First-principles data

- Ta7Mo (space group Cmmm, orthorhombic): r2SCAN meta-GGA rigidity modulus 64 GPa, Young's modulus (Y) 174 GPa